DFT results

[r2SCAN+rVV10] 90° H-T (head-to-tail) DW with wall plane (011) in Hf0.75Zr0.25O2 (Pca2_1, No. 29), a twin that exchanges b and c, by the operation (-a,c,b), cations ordered with one Zr in each 12-atom cell (remark: not checked against measurements): domain wall formation energy (DWE) = 631.2 mJ/m², wall-migration barrier for the entire wall advancing one step, each O staying in its own cation tetrahedron = 95.3 mJ/m², difference in polarization between the two sides of the wall, O staying in its cation tetrahedron = 76.6 μC cm⁻², lattice expansion perpendicular to the wall plane = 6 pm